Calculated properties

| Formula | Space group | Case | Functional | Remark | Result |
|---|---|---|---|---|---|
| SrCa2Te3 | P-3m1 | Se_{Te} (next to 3 Ca and 3 Sr), 1 out of 12 | r²SCAN | - | lattice constant a 4.564 Å; lattice constant c 11.18 Å; mean distance from the doped site to its 6 nearest neighbours 3.156 Å; change in volume per atom -1.573 % |
| Ge3Si2C | Cm | - | r²SCAN | - | lattice constant a 12.28 Å; lattice constant b 3.628 Å; lattice constant c 5.228 Å; density 4.507 g/cm³; mean distance to the nearest neighbour 2.139 Å; β of the conventional cell 115.1 ° |
| Zn3SSe2 | Cm | - | r²SCAN | - | lattice constant a 14.62 Å; lattice constant b 3.935 Å; lattice constant c 9.391 Å |
| Co2PtNi2Al5 | P4/mmm | - | r²SCAN | - | lattice constant a 2.816 Å; lattice constant c 15.24 Å; density 7.768 g/cm³; mean distance to the nearest neighbour 2.485 Å; shortest distance between two atoms 2.457 Å |
| Ti10Si7 | P-31m | - | r²SCAN | - | lattice constant a 7.556 Å; lattice constant c 5.215 Å |
| Pt3S4Te2 | C2/m | Bi substituting for Te, 1 in 6 | r²SCAN+D3(BJ) | - | lattice constant a 6.437 Å; lattice constant b 11.15 Å; lattice constant c 5.309 Å; mean distance from the doped site to its 3 nearest neighbours 2.746 Å; change in volume per atom -4.335 % |
| TaMoSi2C4 | P3m1 | Sc_{Mo}, 1 out of 4 | r²SCAN | - | lattice constant a 3.189 Å; lattice constant c 10.93 Å; mean distance from the doped site to its 4 nearest neighbours 2.138 Å; change in volume per atom 1.735 % |
| LiMnBO3 | P-6 | Pb substituting for Li, 1 in 6 | r²SCAN | not the ground state | lattice constant a 8.401 Å; lattice constant c 3.180 Å; mean distance from the doped site to its 4 nearest neighbours 2.505 Å; change in volume per atom 7.601 % |